r²SCAN run on silver bismuthate in C2/m finished: mean distance from the Bi site to its 6 nearest neighbours = 2.136 Å
r²SCAN run on BiInF₄ in C2/c finished: mean distance from the Bi site to its 6 nearest neighbours = 2.276 Å
r2SCAN+rVV10 run on GaBi₃Se₃Te₃ in Pm finished: mean distance from the Bi site to its 6 nearest neighbours = 3.055 Å
r²SCAN run on La₄BiAsSb₂ in P2/m finished: mean distance from the Bi site to its 6 nearest neighbours = 3.268 Å
r2SCAN+D3(BJ) run on ordered Bi₂S₀.₅Se₀.₅Te₂ in Pm finished: mean distance from the Bi site to its 6 nearest neighbours = 3.090 Å
GGA-PBEsol run on Bi₃Tl₃Se₂STe₃ in Cm finished: mean distance from the Bi site to its 6 nearest neighbours = 3.025 Å